Calculated properties

Compound  Symmetry  Functional  Remark  Magnetic moment per atom [μB per atom]
Pd5Cu2Ge  Pbam  r2SCAN meta-GGA  -  0.00
Sr7EuMg8O16  Pm  r2SCAN meta-GGA  the magnetic order is undecided  0.22
Ba2Cu2HfS5  C2/m  r2SCAN meta-GGA  -  0.00
LiGa3O2N2  Pmc21  HSE06 hybrid DFT  -  0.00
Mg3Ga3N5  R3m  HSE06 hybrid DFT  -  0.00
YB3O6 (yttrium metaborate)  Cccm  r²SCAN+rVV10  -  0.00
Rb17CuC18O18N18  C2  r2SCAN meta-GGA  -  0.00
SrTeI6  R-3  r2SCAN meta-GGA  -  0.00
CaZr6C2  P-3m1  r2SCAN meta-GGA  the magnetic order is undecided  0.00
Ge7Si25  P1  r2SCAN meta-GGA  -  0.00
ordered ZnI1.5Br0.5  Cmc21  HSE06 hybrid DFT  -  0.00
MoB4 (molybdenum tetraboride)  R-3m  r²SCAN+rVV10  -  0.00
Ti3Se2S2  C2/m  r2SCAN meta-GGA  the magnetic order is undecided  0.09
SrRuSi  P4/nmm  r2SCAN meta-GGA  -  0.00
LiAgGeF6  P-31c  HSE06 hybrid DFT  -  0.00
Mo2Ge2C  P63/mmc  r2SCAN meta-GGA  -  0.00